First-principles data

A Cd-for-Ga substitution (Cd_Ga) in Ga2Mg5Ca in Immm (1 in 6) was studied in DFT-r2SCAN, where its DOS within ~0.4 eV of EF equals 0.309 states/eV per atom.

Within DFT-PBEsol, Al4Pd2Ca2SiGe in Amm2 is found to have a DOS within ~0.4 eV of EF of 0.270 states/eV per atom, a polycrystalline shear modulus in the Voigt-Reuss-Hill approximation of 48.82 GPa, a modulus of elasticity (Hill average) of 123.9 GPa, a highest Gamma-point phonon wavenumber of the calculated cell of 373.1 cm⁻¹, an enthalpy of mixing ΔH_mix from the I4mm end members CaPdAl2Ge and CaPdAl2Si of 0.441 meV atom⁻¹ and a Poisson's ratio (Hill) of 0.269.

Within DFT-PBEsol, Ti4Zr3As4 in Immm is found to have a DOS within ~0.4 eV of EF of 0.668 states/eV per atom.

Within r2SCAN+rVV10, neutral Co on the Cu site (Co_Cu) in CuCo4Nb in F-43m (24-atom cell) is found to have a DOS within ~0.4 eV of EF of 0.993 states/eV per atom, a spin polarisation in the vicinity of the Fermi level of -50.70 %, a net spin magnetization integrated over the cell of 23.69 μ_B and a maximum local spin moment of 1.772 μ_B.

MoOI3Cl in Cm was studied in r2SCAN+rVV10, where its DOS within ~0.4 eV of EF equals 0.461 states/eV per atom.

Within DFT-r2SCAN, Hf substituting for Sr (9-fold site) in Sr2Ir2InSi in P4mm (1 in 8) is found to have a DOS within ~0.4 eV of EF of 0.486 states/eV per atom.

A neutral Nb vacancy (V_Nb) in Pd6NbSc in P4/mmm (32-atom cell) was studied in LAK, where its DOS within ~0.4 eV of EF equals 0.452 states/eV per atom.

Within DFT-r2SCAN, AlAg4Mg3 in R-3m is found to have a DOS within ~0.4 eV of EF of 0.251 states/eV per atom.

Within r2SCAN+SOC, a neutral Ti vacancy (V_Ti) in IrTiSi in P31m (27-atom cell) (remark: doubtful: the average over energy may be far from the value at the Fermi level itself, and can even change the other way) is found to have a DOS within ~0.4 eV of EF of 0.518 states/eV per atom.

Within MS-B86bl, neutral Al on the Mn site (Al_Mn) (next to 8 Al and 6 Mn) in Al4FeMn3 in P4/mmm (32-atom cell) is found to have a DOS within ~0.4 eV of EF of 0.615 states/eV per atom, a spin polarisation in the vicinity of the Fermi level of -38.15 %, a net spin magnetization integrated over the cell of 22.16 μ_B and a maximum local spin moment of 2.304 μ_B.

Within DFT-HSE06, a neutral F vacancy (V_F) (5-fold site) in CuFr2F5 in P4/mmm (32-atom cell) is found to have a DOS within ~0.4 eV of EF of 0.014 states/eV per atom, a net spin magnetization integrated over the cell of 7 μ_B and a maximum local spin moment of 1.276 μ_B.

A neutral Mo vacancy (V_Mo) (site 1 of 2) in ReMo2TaSe8 in Pmm2 (24-atom cell) was studied in DFT-r2SCAN, where its DOS within ~0.4 eV of EF equals 0.371 states/eV per atom, its spin polarisation in the vicinity of the Fermi level equals 4.76 % and its maximum local spin moment equals 0.348 μ_B.

Nb3WAl2C2 in P3m1 was studied in DFT (LDA), where its DOS within ~0.4 eV of EF equals 0.386 states/eV per atom.

V9Se8 in P1 was studied in DFT-r2SCAN, where its DOS within ~0.4 eV of EF equals 0.586 states/eV per atom.

A neutral vanadium vacancy (Vac_V) (8-fold site) in V5P3N in P6_3/mcm (36-atom cell) was studied in HSE12s, where its DOS within ~0.4 eV of EF equals 0.565 states/eV per atom.

A Mg-for-Bi substitution (Mg_Bi) in BiAuOS in Cmme (1 in 8) was studied in HISS, where its DOS within ~0.4 eV of EF equals 0.095 states/eV per atom.